r²SCAN gives rhombohedral Ti4N3 (space group R-3m) a Ti RMS displacement per axis at 298 K of 0.057 Å and a N RMS displacement per axis at 298 K of 0.059 Å.

r²SCAN+rVV10 gives tetragonal SnZn2Se4 (space group I-4) (at a temperature of 300 K) a frequency at which the normalised accumulated lattice thermal conductivity reaches 50% of 39 cm^-1 and a frequency at which the normalised accumulated lattice thermal conductivity reaches 90% of 72 cm^-1.

r²SCAN gives tetragonal Ga5CoTi (space group P4/mmm) a ρ (I ∥ a) at 300 K of 16 μΩ-cm and a resistivity ρ_c at T = 300 K of 29 μΩ-cm.

HSE gives hexagonal delafossite FeAgO2 a high-frequency dielectric constant of 6.12, an index of refraction of 2.47, a Δn of 0.132, a sub-bandgap reflectance of 0.180 and an α_el of 7.52 Å³ per formula unit.

r²SCAN gives tetragonal NbTi4C4 (space group I4/m) an a-axis plasma energy of 3.9 eV and a ħω_p,c of 3.2 eV.

r²SCAN+U predicts that triclinic W2CoLi2O8 (space group P-1) (at a temperature of 600 K) has a phononic part of the thermal conductivity for heat flow along the crystallographic a axis of 2.9 W m-1 K-1, a lattice thermal conductivity κ_l in the b direction of 2.5 W m-1 K-1 and a c-axis phonon thermal conductivity k_ph of 2.4 W m-1 K-1.

r²SCAN+U gives trigonal Ta2Mn2Mg2O9 (space group P-3c1) (at a temperature of 300 K) a third-order force as a percentage of the second-order force for classical thermal displacements of 16, a percentage share of four-phonon interactions in the scattering of heat-conducting phonons of 6 and a percent of lattice heat conduction due to interband phonon tunneling of 9.

r²SCAN+SOC predicts that rhombohedral Bi2TeS2 (space group R3m) (remark: The undoped crystal's own electrons and holes change the coefficient by 10 μV/K or more up to 10¹⁸ per cm³ at 300 K, up to 10¹⁹ at 600 K and up to 10²⁰ at 900 K, and the second set's often at heavier doping and lower temperature too. Those values, of which some even have their sign reversed, hang on the gap, and on giving electrons and holes the same relaxation time. r2SCAN usually makes a gap too narrow. HSE06 gives these bands a gap of 0.31 eV) has an intrinsic Seebeck coefficient at 300 K of -143 μV K⁻¹, an intrinsic Seebeck coefficient at 600 K of -77 μV K⁻¹ and an intrinsic Seebeck coefficient at 900 K of -51 μV K⁻¹.

r²SCAN predicts that rhombohedral ScAuO2 (space group R-3m) (at a temperature of 300 K) has a phonon thermal conductivity (κ_ph) of 17 W m-1 K-1, a lattice thermal conductivity without isotope scattering of 17 W m-1 K-1, a lattice thermal conductivity κ_L for 100 nm grains of 11 W m-1 K-1, a thermal diffusivity due to phonons of 7.2 mm²/s, a volumetric specific heat at constant volume of 2.41 MJ/(m³ K) and an anharmonic phonon linewidth as a percentage of phonon frequency (weighted by heat capacity) of 1.6.

r²SCAN gives trigonal SrBa2O3 (space group P-3m1) a frequency of the highest phonon mode of 427 cm^-1, a highest Γ-point LO phonon wavenumber of 427 cm^-1, a phonon band center of 178 cm^-1, a first-moment Debye temperature of 342 K, a maximum phonon gap of 0 cm^-1 and a zero-point energy of 33.1 meV atom⁻¹.

HSE06+SOC gives conduction electrons in orthorhombic MoWS4 (space group Amm2) a thermopower at 300 K for a doping level of 1e+18 cm⁻³ of -578 μV K⁻¹, a thermopower at 300 K for a doping level of 1e+19 cm⁻³ of -383 μV K⁻¹, a thermopower at 300 K for a doping level of 1e+20 cm⁻³ of -204 μV K⁻¹ and a thermopower at 300 K for a doping level of 1e+21 cm⁻³ of -65 μV K⁻¹.

HSE06+SOC gives tetragonal In3AgSb2Te2 (space group P-4m2) an undoped a-axis Seebeck coefficient at 300 K of -368 μV K⁻¹, an undoped a-axis Seebeck coefficient at 600 K of -183 μV K⁻¹, an undoped a-axis Seebeck coefficient at 900 K of -132 μV K⁻¹, an intrinsic Seebeck coefficient along the c axis at 300 K of -363 μV K⁻¹, an intrinsic Seebeck coefficient along the c axis at 600 K of -188 μV K⁻¹ and an intrinsic Seebeck coefficient along the c axis at 900 K of -149 μV K⁻¹.